Calculated properties

When a two-dimensional crystal of SnCdSSe is calculated with PBEsol, the E<sub>vac</sub> − E<sub>VBM</sub> is 4.34 eV.
We ran PBE on a sheet of Ge2S3Se (on the lattice of Sn2S3Se) (remark: doubtful) and found that its E<sub>vac</sub> − E<sub>VBM</sub> is 6.72 eV.
We ran PBEsol on a two-dimensional crystal of Sn<sub>3</sub>MgO<sub>4</sub> (biaxial strain ε<sub>∥</sub> = -0.75%) (remark: doubtful) and found that its E<sub>vac</sub> − E<sub>VBM</sub> is 4.75 eV.
We ran RPBE on a sheet of Hf2S3Se (+0.75% uniaxial strain in its plane, at right angles to a shortest lattice vector) and found that its E<sub>vac</sub> − E<sub>VBM</sub> is 6.06 eV.
We ran HSE06 on a two-dimensional crystal of FeGaO<sub>2</sub>Cl<sub>2</sub> (remark: doubtful) and found that its E<sub>vac</sub> − E<sub>VBM</sub> is 8.45 eV.
We ran PBE on a two-dimensional crystal of BiNbS<sub>2</sub>Se<sub>2</sub> and found that its E<sub>vac</sub> − E<sub>VBM</sub> is 5.70 eV.
We ran PBE on a two-dimensional crystal of GaTe and found that its E<sub>vac</sub> − E<sub>VBM</sub> is 5.06 eV.
When a two-dimensional crystal of GeTaVS<sub>6</sub> is calculated with LDA, the E<sub>vac</sub> − E<sub>VBM</sub> is 5.83 eV.
We ran LDA on a two-dimensional crystal of MoS<sub>2</sub> (uniaxial Δa/a<sub>0</sub> = +2% at fixed transverse dimensions, with a the shortest lattice vector) and found that its E<sub>vac</sub> − E<sub>VBM</sub> is 6.08 eV.
When a two-dimensional crystal of BiAs<sub>3</sub>Se<sub>3</sub>Te<sub>3</sub> is calculated with PBEsol (remark: doubtful), the E<sub>vac</sub> − E<sub>VBM</sub> is 5.08 eV.
When a two-dimensional crystal of GeSSe (+2.4% in-plane uniaxial strain perpendicular to the shortest lattice vector) is calculated with r2SCAN (remark: doubtful), the E<sub>vac</sub> − E<sub>VBM</sub> is 5.98 eV.
We ran SCAN on a sheet of SnGeSSe (remark: doubtful) and found that its E<sub>vac</sub> − E<sub>VBM</sub> is 4.84 eV.
When a two-dimensional crystal of Ge<sub>2</sub>SbScSe<sub>5</sub> (biaxial strain ε<sub>∥</sub> = -2%) is calculated with WC (remark: doubtful), the E<sub>vac</sub> − E<sub>VBM</sub> is 4.68 eV.
We ran PBEsol on a 2D sheet of Pd2TeSeS2 (-1% biaxial strain in its plane) (remark: doubtful) and found that its E<sub>vac</sub> − E<sub>VBM</sub> is 5.26 eV.
When a two-dimensional crystal of SnSe<sub>2</sub> (+1.2% in-plane uniaxial strain perpendicular to the shortest lattice vector) is calculated with HSE06@PBE, the E<sub>vac</sub> − E<sub>VBM</sub> is 6.51 eV.
When a two-dimensional crystal of PbO (+2% uniaxial strain along the shortest lattice vector) is calculated with PBEsol, the E<sub>vac</sub> − E<sub>VBM</sub> is 4.69 eV.
When a sheet of W2S3Se is calculated with HSE03 (remark: doubtful), the E<sub>vac</sub> − E<sub>VBM</sub> is 6.02 eV.
We ran PW91 on a two-dimensional crystal of ordered InSe<sub>0.5</sub>S<sub>0.5</sub> (remark: doubtful) and found that its E<sub>vac</sub> − E<sub>VBM</sub> is 6.29 eV.
When a two-dimensional crystal of PtSeTe is calculated with r2SCAN (remark: doubtful), the E<sub>vac</sub> − E<sub>VBM</sub> is 5.90 eV.
We ran LDA on a two-dimensional crystal of GeSb<sub>2</sub>Te<sub>4</sub> and found that its E<sub>vac</sub> − E<sub>VBM</sub> is 5.01 eV.
We ran HSE06@PBE on a two-dimensional crystal of CaZnCl<sub>4</sub> and found that its E<sub>vac</sub> − E<sub>VBM</sub> is 8.99 eV.
We ran HSE06@PBE on a sheet of WMoS4 and found that its E<sub>vac</sub> − E<sub>VBM</sub> is 6.02 eV.
When a two-dimensional crystal of CrBr<sub>3</sub> is calculated with HSEsol, the E<sub>vac</sub> − E<sub>VBM</sub> is 7.68 eV.
When a 2D sheet of AlCl3 (-2% biaxial strain in its plane) is calculated with r2SCAN, the E<sub>vac</sub> − E<sub>VBM</sub> is 8.17 eV.